indium gallium aluminum arsenide In2GaAl2As5 (Cm, No. 8), neutral aluminum-on-arsenic antisite defect (Al_As) (next to 4 In), 30-site supercell, all Δμ = 0 relative to the elemental phases by PBE+D3(BJ) (remark: doubtful: it includes the strain energy of another functional's geometry) -> formation energy 2.16 eV
WC-type molybdenum monophosphide(11-20) surface, slab thickness = 6.4 Å by LDA -> density of states within about 0.2 eV of the Fermi level 0.754 states/eV per atom
CeLaFe2Si2 (P4mm) by PW91 -> density of states within about 0.4 eV of the Fermi level 1.363 states/eV per atom
CdSnP2 (P3m1) by PBEsol -> lowest optical phonon at the zone centre (negative if imaginary) 44.04 cm⁻¹